First-principles data

According to vdW-DF3-opt2, a (100) film of BaMg2Ge2 (about 9 Å thick, with Al for the outermost Mg) has an electron work function of 3.5 eV.
At the HISS level, a (10-10) film of MoVC2 (about 10 Å thick, with Si for the outermost C) shows an electron work function of 5.1 eV.